Within r2SCAN, orthorhombic Ge3 O8 Sn1 [Immm, No. 71] is found to have a Sn-projected ⟨ωph⟩ of 231 1/cm, a Ge-projected ⟨ωph⟩ of 274 1/cm and an O-projected ⟨ωph⟩ of 514 1/cm.
Within r2SCAN, AgTi2(PO4)3 [R-3c] is found to have an Ag-projected ⟨ωph⟩ of 61 1/cm, a Ti-projected ⟨ωph⟩ of 322 1/cm, a P-projected ⟨ωph⟩ of 641 1/cm and an O-projected ⟨ωph⟩ of 498 1/cm.
Within r2SCAN, rhombohedral F6 In1 Rh1 [R-3, No. 148] is found to have an In-projected ⟨ωph⟩ of 179 1/cm, a Rh-projected ⟨ωph⟩ of 261 1/cm and a F-projected ⟨ωph⟩ of 324 1/cm.
ZnHfN2 [P3m1] was studied in r2SCAN, where its Zn-projected ⟨ωph⟩ equals 166 1/cm, its Hf-projected ⟨ωph⟩ equals 147 1/cm and its N-projected ⟨ωph⟩ equals 515 1/cm.
Within r2SCAN, rhombohedral Ca3SiO5 [R3m, No. 160] is found to have a Ca-projected ⟨ωph⟩ of 228 1/cm, a Si-projected ⟨ωph⟩ of 587 1/cm and an O-projected ⟨ωph⟩ of 435 1/cm.
cubic O7 Sn2 Tm2 [Fd-3m, No. 227] was studied in r2SCAN, where its Tm-projected ⟨ωph⟩ equals 115 1/cm, its Sn-projected ⟨ωph⟩ equals 226 1/cm and its O-projected ⟨ωph⟩ equals 445 1/cm.
Within r2SCAN, rhombohedral Mg2 O6 Ru1 Zn1 [R3, No. 146] is found to have a Mg-projected ⟨ωph⟩ of 314 1/cm, a Zn-projected ⟨ωph⟩ of 165 1/cm, a Ru-projected ⟨ωph⟩ of 259 1/cm and an O-projected ⟨ωph⟩ of 427 1/cm.
Within r2SCAN, rhombohedral Al1 Cr3 Mg2 S8 [R-3m, No. 166] is found to have a Mg-projected ⟨ωph⟩ of 268 1/cm, an Al-projected ⟨ωph⟩ of 278 1/cm, a Cr-projected ⟨ωph⟩ of 236 1/cm and a S-projected ⟨ωph⟩ of 266 1/cm.
orthorhombic K2 Pd3 Se4 [Fddd, No. 70] was studied in r2SCAN+rVV10, where its K-projected ⟨ωph⟩ equals 91 1/cm, its Pd-projected ⟨ωph⟩ equals 143 1/cm and its Se-projected ⟨ωph⟩ equals 150 1/cm.
hexagonal As1 Sc3 Te3 [P6_3/m, No. 176] was studied in r2SCAN+rVV10, where its phonon band center equals 147 1/cm, its Debye temperature from the mean lattice vibrational frequency equals 283 K, its largest gap in the vibrational density of states (VDOS) equals 0 1/cm, its vibrational energy at 0 K equals 27.4 meV per atom and its specific isochoric heat capacity cv at T = 298 K equals 0.281 J/g·K.
Within r2SCAN, trigonal Ir1 O6 Rh1 Sr1 [P312, No. 149] is found to have a Sr-projected ⟨ωph⟩ of 121 1/cm, a Rh-projected ⟨ωph⟩ of 250 1/cm, an Ir-projected ⟨ωph⟩ of 187 1/cm and an O-projected ⟨ωph⟩ of 433 1/cm.
Ba2ScSbO6 [Fm-3m] was studied in r2SCAN, where its Ba-projected ⟨ωph⟩ equals 112 1/cm, its Sc-projected ⟨ωph⟩ equals 281 1/cm, its Sb-projected ⟨ωph⟩ equals 247 1/cm and its O-projected ⟨ωph⟩ equals 394 1/cm.